Cu2HfS3 (space group P21/m, #11) by optB88-vdW → calculated band gap 0.56 eV
Co6PdPtNi (space group Cm) by vdW-DF2 → magnetization M 1.22 μB/atom